Simulation summary

| Crystal | Symmetry | Case | Functional | Remark | Result |
|---|---|---|---|---|---|
| rhombohedral HgMnF₆ | R-3 | neutral vacant F site, 32-atom cell | DD-r²SCANH | - | calculated widest gap near the Fermi level 4.517 eV; calculated gap between filled and empty levels 4.517 eV; net spin moment of the cell 13 μB; largest spin moment on one atom 3.440 μB |
| monoclinic WSi₃C₄ (0 1 0) | Cm | 4.6 Å film | r²SCAN | - | ionization potential 5.0 eV |
| ScHfAu₄ | - | (010)-oriented film, about 9 Å thick ({100} on the underlying tetragonal axes) | PBEsol | - | density of states within about 0.2 eV of the Fermi level 0.549 states/eV per atom |
| monoclinic Cs₄PtO₄ (0 1 0) | C2/m | 9.9 Å film | HSE06 | - | electron affinity 3.8 eV |
| trigonal Mg₂Cd₃HgTe₆ | P3m1 | In substitutional on Hg, 1 in 4 | r²SCAN | - | lattice constant a 4.640 Å; lattice constant c 22.58 Å; mean distance from the doped site to its 4 nearest neighbours 2.909 Å; change in volume per atom 0.824 % |
| triclinic Sr₉YAg₄Zn₂ | P1 | close pair | PET-MAD-S 1.6 (machine-learned potential) | - | interaction energy of the pair (negative for attraction) -0.233 eV |
| cubic MnTe₂ (0 0 1) | Pa-3 | 6.3 Å film | HSE06 | doubtful: this k-mesh is coarse for a metal | work function 4.6 eV |
| monoclinic In₄Ga₃AlP₈ | Cm | neutral vacant Ga site (site 1 of 2), 32-atom cell | MGGAC | doubtful: the moment doesn't fit the electron count, so bands are partly filled on this k-mesh | net spin moment of the cell 1.111 μB; largest spin moment on one atom 0.350 μB |